DFT results

- Ra2SrTeO6 (Fm-3m): DFT-r2SCAN net magnetic moment μ 0.00 μB per atom
- O5Pa2 (Ima2): r2SCAN+rVV10 net magnetic moment μ 0.00 μB per atom
- ILaSn (P4/nmm): r2SCAN+rVV10 net magnetic moment μ 0.00 μB per atom
- Ni2PdPt (I4/mmm): DFT-PBE net magnetic moment μ 0.55 μB per atom
- Ag4AsClO4 (I-4): r2SCAN+rVV10 net magnetic moment μ 0.00 μB per atom
- BaIN2P (C2221): r2SCAN+rVV10 net magnetic moment μ 0.00 μB per atom
- Na3Ni2AlO6 (C2/m): r2SCAN+U net magnetic moment μ 0.00 μB per atom
- Li2NiO4Pt (P2/m): DFT-HSE06 net magnetic moment μ 0.00 μB per atom
- CuAu-ordered CuGaTe2: r2SCAN+rVV10 net magnetic moment μ 0.00 μB per atom
- LiRbSe (P4/nmm): r2SCAN+rVV10 net magnetic moment μ 0.00 μB per atom
- K2NbVF6 (I4/m): DFT-PBE net magnetic moment μ 0.00 μB per atom
- Br4CrFK2 (P4/mmm): r2SCAN+U net magnetic moment μ 0.00 μB per atom
- GeRh3Th2 (P63/mmc): DFT-r2SCAN net magnetic moment μ 0.00 μB per atom
- BaO6Ru2 (P-31m): DFT-r2SCAN net magnetic moment μ 0.00 μB per atom
- Ba4Mn3O12Si (R-3m): DFT-r2SCAN net magnetic moment μ 0.15 μB per atom
- BaBe(BF4)F3 (R3m): DFT-r2SCAN net magnetic moment μ 0.00 μB per atom